When Sc3Rh2Cu (P2/m, #10) is calculated with SevenNet-0 (machine-learned potential), the atomic volume is 17.2 A^3/atom.
We ran r2SCAN+D3(BJ) on TaVSe5 (Pmn21, #31) and found that its calculated band gap E_g is 0.52 eV.
When the CuInS2 (010) surface (Pna21, #33) (11.6-Å-thick slab) is calculated with OFR2, the EA is 4.30 eV. In experiments on CuInS2 (chalcopyrite, I-42d), the electron affinity is 4.04 eV.
When tantalum replacing hafnium (Ta_{Hf}) (site 2 of 2) in Hf4ZrS10 (P-3m1, #164) (1 in every 12 substituted) is calculated with HSE06+D3(BJ), the calculated largest eigenvalue gap in the neighborhood of the Fermi level is 1.122 eV and the calculated energy gap between occupied and unoccupied states is 0.000 eV.